Relaxed structures from a DFT study of these cases, among others:
- the reaction HCl(g) → HCl(surface, split or whole) on Ge(111), with one H on each top Ge atom, after adsorbing 0.8 HCl per nm²
- the removal of one surface atom as GeCl(g) on Ge(111), with one H on each top Ge atom, after adsorbing 0.8 HCl per nm²
- the removal of one surface atom as GeH(g) on Ge(111), with one H on each top Ge atom
- the reaction HCl(g) → HCl(surface, split or whole) on Ge(111), with one H on each top Ge atom, after adsorbing 1.6 HCl per nm²
- the removal of one surface atom as GeCl2(g) on Ge(111), with one H on each top Ge atom, after adsorbing 1.6 HCl per nm²
- the reaction HCl(g) → HCl(surface, split or whole) on Ge(111), with one H on each top Ge atom, after adsorbing 2.4 HCl per nm²
- the removal of one surface atom as GeH3(g) on Ge(111), with one H on each top Ge atom, after adsorbing 2.4 HCl per nm²
- the removal of one surface atom as GeCl2(g) on Ge(111), with one H on each top Ge atom, after adsorbing 2.4 HCl per nm²

They can include metastable forms and reference structures, such as a clean host or a free molecule. Learned potentials proposed many of the starting structures, and made any amorphous part.

The surface at one coverage (ClGe54H19), relaxed in r2SCAN+rVV10 with the first 27 atoms held:
74
Lattice="11.9997 0 0 -5.9999 10.3921 0 0 0 30" pbc="T T F"
H 0 0 2
H 4 0 2
H 8 0 2
H -2 3.464 2
H 2 3.464 2
H 6 3.464 2
H -4 6.928 2
H 0 6.928 2
H 4 6.928 2
Ge 0 0 3.541
Ge 4 0 3.541
Ge 8 0 3.541
Ge -2 3.464 3.541
Ge 2 3.464 3.541
Ge 6 3.464 3.541
Ge -4 6.928 3.541
Ge 0 6.928 3.541
Ge 4 6.928 3.541
Ge 0 2.309 4.358
Ge 4 2.309 4.358
Ge 8 2.309 4.358
Ge -2 5.773 4.358
Ge 2 5.773 4.358
Ge 6 5.773 4.358
Ge -4 9.237 4.358
Ge 0 9.237 4.358
Ge 4 9.237 4.358
Ge -0.001 2.311 6.798
Ge 3.999 2.313 6.791
Ge 7.998 2.311 6.798
Ge -2.001 5.759 6.782
Ge 2.001 5.773 6.791
Ge 5.996 5.774 6.791
Ge -4.015 9.247 6.782
Ge 0.013 9.247 6.782
Ge 3.999 9.239 6.798
Ge -2.001 8.084 7.51
Ge 2.004 1.155 7.607
Ge 5.993 1.155 7.607
Ge 9.999 1.156 7.608
Ge 0 4.626 7.607
Ge 3.999 4.62 7.61
Ge 7.997 4.626 7.607
Ge 1.995 8.081 7.607
Ge 6.003 8.08 7.607
H -2.002 8.085 9.06
Ge 2.001 1.139 10.042
Ge 5.997 1.14 10.043
Ge 9.999 1.157 10.043
Ge -0.015 4.631 10.043
Ge 3.999 4.621 10.047
Ge 8.012 4.631 10.043
Ge 1.984 8.092 10.043
Ge 6.015 8.092 10.043
Ge 8.002 0.004 10.828
Ge 11.995 0.004 10.828
Ge 1.991 3.461 10.807
Ge 6.007 3.461 10.807
Ge 9.999 3.462 10.828
Ge 3.999 6.939 10.807
Ge 3.999 0.136 11.037
Ge 0.116 6.863 11.038
Ge 7.882 6.863 11.038
Ge -2.001 8.085 11.439
H 1.985 3.458 12.348
H 6.013 3.458 12.348
H 3.999 6.946 12.348
H -0.001 0.002 12.367
H 7.999 0.002 12.368
H -2.001 3.467 12.368
H 3.999 0.682 12.479
H 0.588 6.591 12.48
H 7.41 6.59 12.481
Cl -2 8.085 13.653

The surface at one coverage (Cl2Ge54H20), relaxed in r2SCAN+rVV10 with the first 27 atoms held:
76
Lattice="11.9997 0 0 -5.9999 10.3921 0 0 0 30" pbc="T T F"
H 0 0 2
H 4 0 2
H 8 0 2
H -2 3.464 2
H 2 3.464 2
H 6 3.464 2
H -4 6.928 2
H 0 6.928 2
H 4 6.928 2
Ge 0 0 3.541
Ge 4 0 3.541
Ge 8 0 3.541
Ge -2 3.464 3.541
Ge 2 3.464 3.541
Ge 6 3.464 3.541
Ge -4 6.928 3.541
Ge 0 6.928 3.541
Ge 4 6.928 3.541
Ge 0 2.309 4.358
Ge 4 2.309 4.358
Ge 8 2.309 4.358
Ge -2 5.773 4.358
Ge 2 5.773 4.358
Ge 6 5.773 4.358
Ge -4 9.237 4.358
Ge 0 9.237 4.358
Ge 4 9.237 4.358
Ge -0.002 2.314 6.796
Ge 3.997 2.303 6.791
Ge 8.02 2.316 6.778
Ge -2.002 5.772 6.797
Ge 2.008 5.778 6.812
Ge 5.995 5.771 6.798
Ge -4.018 9.23 6.792
Ge 0.001 9.233 6.788
Ge 3.992 9.24 6.8
Ge 6.023 1.161 7.541
Ge 1.996 1.148 7.595
Ge 9.998 1.154 7.626
Ge 0.002 4.625 7.612
Ge 4.009 4.598 7.624
Ge 7.993 4.613 7.614
Ge -2.007 8.089 7.591
Ge 1.991 8.099 7.64
Ge 5.983 8.077 7.627
H 6.091 1.183 9.083
Ge 1.938 1.143 10.02
Ge 0.003 4.631 10.047
Ge -2.017 8.073 10.021
Ge 9.999 1.175 10.071
Ge 3.99 4.562 10.065
Ge 7.993 4.584 10.056
Ge 1.941 8.11 10.097
Ge 5.939 8.079 10.075
H 5.069 0.643 10.701
Ge 7.983 6.913 10.737
Ge 11.974 0.001 10.844
Ge 1.975 3.436 10.837
Ge -1.982 3.485 10.85
Ge -0.043 6.928 10.862
Ge 3.948 6.892 10.852
Ge -2.232 10.282 10.96
Ge 2.153 10.361 11.137
Ge 6.015 3.72 11.181
Ge 6.734 1.644 12.255
H 0.051 0.038 12.375
H 1.973 3.423 12.377
H -1.957 3.502 12.387
H 3.972 6.831 12.384
H -0.064 6.928 12.399
H 6.005 4.603 12.452
H -2.435 10.159 12.471
Cl -3.919 6.946 12.934
Cl 3.089 9.709 13.049
H 7.837 2.243 13.148
H 5.704 0.996 13.176

The surface at one coverage (Cl2Ge54H20), relaxed in r2SCAN+rVV10 with the first 27 atoms held:
76
Lattice="11.9997 0 0 -5.9999 10.3921 0 0 0 30" pbc="T T F"
H 0 0 2
H 4 0 2
H 8 0 2
H -2 3.464 2
H 2 3.464 2
H 6 3.464 2
H -4 6.928 2
H 0 6.928 2
H 4 6.928 2
Ge 0 0 3.541
Ge 4 0 3.541
Ge 8 0 3.541
Ge -2 3.464 3.541
Ge 2 3.464 3.541
Ge 6 3.464 3.541
Ge -4 6.928 3.541
Ge 0 6.928 3.541
Ge 4 6.928 3.541
Ge 0 2.309 4.358
Ge 4 2.309 4.358
Ge 8 2.309 4.358
Ge -2 5.773 4.358
Ge 2 5.773 4.358
Ge 6 5.773 4.358
Ge -4 9.237 4.358
Ge 0 9.237 4.358
Ge 4 9.237 4.358
Ge 0.001 2.312 6.802
Ge 4 2.312 6.795
Ge 7.999 2.31 6.801
Ge -1.999 5.754 6.788
Ge 2 5.77 6.796
Ge 5.996 5.772 6.795
Ge -4.014 9.247 6.787
Ge 0.016 9.247 6.786
Ge 4.003 9.236 6.799
Ge -1.999 8.082 7.513
Ge 2.005 1.154 7.62
Ge 5.994 1.154 7.618
Ge 10.001 1.153 7.614
Ge 0.001 4.624 7.629
Ge 3.999 4.619 7.622
Ge 7.997 4.625 7.617
Ge 1.998 8.079 7.611
Ge 6.005 8.077 7.619
H -1.999 8.082 9.068
Ge 1.989 8.094 10.046
Ge 2 1.141 10.059
Ge 6 1.139 10.057
Ge 10 1.154 10.051
Ge -0.017 4.623 10.072
Ge 3.996 4.618 10.062
Ge 8.014 4.624 10.054
Ge 6.016 8.089 10.059
Ge 8.005 0.002 10.842
Ge 11.995 0.002 10.846
Ge 1.991 3.459 10.837
Ge 6.006 3.461 10.825
Ge 3.999 6.937 10.824
Ge 9.993 3.453 10.851
Ge 0.13 6.863 11.047
Ge 4 0.139 11.05
Ge 7.884 6.855 11.05
Ge -1.994 8.081 11.421
H 11.998 0.001 12.385
H 9.973 3.443 12.386
H 1.991 3.453 12.376
H 6.015 3.456 12.365
H 3.994 6.948 12.364
H 2.002 10.387 12.382
H 4.001 0.667 12.498
H 0.608 6.623 12.491
H 7.428 6.59 12.499
Cl -1.992 8.101 13.672
H -1.189 6.083 14.335
Cl -0.704 4.923 14.658

The surface at one coverage (Cl3Ge54H21), relaxed in r2SCAN+rVV10 with the first 27 atoms held:
78
Lattice="11.9997 0 0 -5.9999 10.3921 0 0 0 30" pbc="T T F"
H 0 0 2
H 4 0 2
H 8 0 2
H -2 3.464 2
H 2 3.464 2
H 6 3.464 2
H -4 6.928 2
H 0 6.928 2
H 4 6.928 2
Ge 0 0 3.541
Ge 4 0 3.541
Ge 8 0 3.541
Ge -2 3.464 3.541
Ge 2 3.464 3.541
Ge 6 3.464 3.541
Ge -4 6.928 3.541
Ge 0 6.928 3.541
Ge 4 6.928 3.541
Ge 0 2.309 4.358
Ge 4 2.309 4.358
Ge 8 2.309 4.358
Ge -2 5.773 4.358
Ge 2 5.773 4.358
Ge 6 5.773 4.358
Ge -4 9.237 4.358
Ge 0 9.237 4.358
Ge 4 9.237 4.358
Ge -0.004 2.306 6.801
Ge 3.974 2.325 6.777
Ge 8.004 2.306 6.794
Ge -1.988 5.771 6.799
Ge 2.002 5.778 6.802
Ge 6.007 5.776 6.799
Ge -3.997 9.234 6.798
Ge -0.005 9.236 6.788
Ge 4.008 9.235 6.796
Ge 5.97 1.169 7.528
Ge 2.001 1.15 7.619
Ge 9.997 1.146 7.621
Ge 0.01 4.614 7.629
Ge 4.009 4.623 7.625
Ge 8.007 4.613 7.602
Ge -1.996 8.084 7.618
Ge 2 8.096 7.604
Ge 6.007 8.08 7.629
H 5.894 1.194 9.066
Ge 8.06 4.619 10.035
Ge 2.014 8.075 10.04
Ge 10.021 1.129 10.058
Ge 1.996 1.162 10.064
Ge 0.017 4.607 10.073
Ge 4.001 4.59 10.082
Ge -1.968 8.038 10.06
Ge 6.053 8.082 10.078
H 6.906 0.587 10.535
Ge 4.012 6.924 10.766
Ge 0.013 0.004 10.852
Ge -1.975 3.434 10.853
Ge 2.007 3.453 10.885
Ge -3.959 6.899 10.856
Ge 0.037 6.913 10.863
Ge 6.053 3.676 11.007
Ge 2.173 10.283 11.018
H 6.046 2.153 11.086
Ge -2.222 10.236 11.062
H 5.078 0.597 11.331
H -0.008 0.023 12.385
H 2.006 3.444 12.421
H 10.002 3.448 12.392
H -3.946 6.867 12.386
H 0.027 6.926 12.4
Cl 3.845 7.076 12.95
Cl 6.135 4.264 13.105
Cl -2.94 9.824 13.091
Ge 2.185 10.378 13.434
H 7.595 1.34 13.818
H 3.613 10.267 13.946
H 1.328 9.256 14

The surface at one coverage (Cl4Ge54H22), relaxed in r2SCAN+rVV10 with the first 27 atoms held:
80
Lattice="11.9997 0 0 -5.9999 10.3921 0 0 0 30" pbc="T T F"
H 0 0 2
H 4 0 2
H 8 0 2
H -2 3.464 2
H 2 3.464 2
H 6 3.464 2
H -4 6.928 2
H 0 6.928 2
H 4 6.928 2
Ge 0 0 3.541
Ge 4 0 3.541
Ge 8 0 3.541
Ge -2 3.464 3.541
Ge 2 3.464 3.541
Ge 6 3.464 3.541
Ge -4 6.928 3.541
Ge 0 6.928 3.541
Ge 4 6.928 3.541
Ge 0 2.309 4.358
Ge 4 2.309 4.358
Ge 8 2.309 4.358
Ge -2 5.773 4.358
Ge 2 5.773 4.358
Ge 6 5.773 4.358
Ge -4 9.237 4.358
Ge 0 9.237 4.358
Ge 4 9.237 4.358
Ge -0.02 2.325 6.776
Ge 3.994 2.311 6.797
Ge 7.985 2.301 6.793
Ge -1.999 5.778 6.799
Ge 2.007 5.773 6.795
Ge 6.003 5.766 6.793
Ge -3.994 9.232 6.791
Ge 0.013 9.237 6.795
Ge 4.009 9.239 6.796
Ge 1.972 1.162 7.539
Ge 5.984 1.147 7.63
Ge 9.993 1.164 7.599
Ge 0.005 4.624 7.615
Ge 4.002 4.617 7.623
Ge 8.003 4.609 7.61
Ge -1.986 8.092 7.615
Ge 2.014 8.08 7.616
Ge 6.011 8.074 7.601
H 1.915 1.182 9.075
Ge 9.994 1.232 10.031
Ge 6.059 8.021 10.031
Ge 5.969 1.136 10.084
Ge -0.012 4.631 10.057
Ge 4.039 4.639 10.069
Ge 8.008 4.563 10.052
Ge -1.93 8.058 10.058
Ge 2.044 8.056 10.06
H 11.26 0.543 10.539
H 6.212 9.447 10.553
H 2.805 0.549 10.697
Ge 8.027 0.004 10.759
Ge -3.941 6.876 10.754
Ge 6.005 3.445 10.875
Ge -1.995 3.486 10.879
Ge 0.043 6.915 10.858
Ge 4.056 6.944 10.872
Ge 2.004 3.671 10.997
H 1.98 2.148 11.085
Ge -1.878 10.259 11.061
H -2.001 3.475 12.412
H 6.014 3.469 12.411
H 0.024 6.92 12.391
H 4.06 6.946 12.404
Cl 0.593 0.384 13.046
Cl -3.918 6.913 12.957
Cl 2.052 10.385 12.957
Cl 2.029 4.291 13.097
Ge -1.699 10.275 13.476
H 5.093 1.124 13.882
H -0.971 9.034 13.98
Ge 2.135 0.039 14.548
H -4.299 9.163 15.271
H 2.038 1.252 15.468

The surface at one coverage (Cl6Ge54H24), relaxed in r2SCAN+rVV10 with the first 27 atoms held:
84
Lattice="11.9997 0 0 -5.9999 10.3921 0 0 0 30" pbc="T T F"
H 0 0 2
H 4 0 2
H 8 0 2
H -2 3.464 2
H 2 3.464 2
H 6 3.464 2
H -4 6.928 2
H 0 6.928 2
H 4 6.928 2
Ge 0 0 3.541
Ge 4 0 3.541
Ge 8 0 3.541
Ge -2 3.464 3.541
Ge 2 3.464 3.541
Ge 6 3.464 3.541
Ge -4 6.928 3.541
Ge 0 6.928 3.541
Ge 4 6.928 3.541
Ge 0 2.309 4.358
Ge 4 2.309 4.358
Ge 8 2.309 4.358
Ge -2 5.773 4.358
Ge 2 5.773 4.358
Ge 6 5.773 4.358
Ge -4 9.237 4.358
Ge 0 9.237 4.358
Ge 4 9.237 4.358
Ge 0.016 2.321 6.808
Ge 4.001 2.31 6.789
Ge 7.989 2.307 6.789
Ge -1.973 5.784 6.806
Ge 2 5.772 6.792
Ge 5.994 5.77 6.787
Ge -3.987 9.245 6.802
Ge 0.003 9.24 6.786
Ge 3.989 9.23 6.786
Ge 2.01 1.158 7.636
Ge 5.992 1.151 7.571
Ge 10 1.154 7.562
Ge 3.998 4.617 7.566
Ge 8.01 4.627 7.562
Ge -1.987 8.093 7.635
Ge 1.993 8.078 7.569
Ge 5.998 8.085 7.571
Ge 0.015 4.624 7.668
H 5.994 1.144 9.099
H 4.009 4.629 9.093
H 2.001 8.085 9.098
Ge 10.077 1.194 9.992
Ge 8.078 4.667 9.994
Ge 6.067 8.133 10.005
Ge 2.006 1.157 10.085
Ge 0.034 4.627 10.138
Ge -1.987 8.091 10.084
Cl 6.289 3.608 10.704
Cl 8.278 0.173 10.76
Cl 4.283 7.09 10.772
Ge -0.002 0.006 10.902
Ge -1.995 3.463 10.883
Ge -3.999 6.936 10.88
H 3.214 4.127 10.952
H 1.164 7.624 11.034
H 5.156 0.673 11.075
Ge 1.896 3.368 11.084
Ge -0.155 6.858 11.101
Ge -2.165 10.3 11.09
H 1.599 3.138 12.565
H -0.546 6.676 12.57
H -2.568 10.074 12.555
Ge 9.773 3.251 13.33
Ge 7.911 6.971 13.323
Ge 5.868 10.343 13.345
H -2.809 7.657 13.821
H 8.614 0.216 13.886
H 1.071 0.744 13.871
H 4.723 7.324 13.922
Ge 9.874 1 14.224
Cl -0.452 4.194 14.215
Ge 5.99 8.102 14.243
Cl 6.131 3.752 14.281
Ge 8.061 4.736 14.268
H 10.016 1.148 15.738
H 6.174 8.192 15.758
Cl 8.555 4.99 16.364
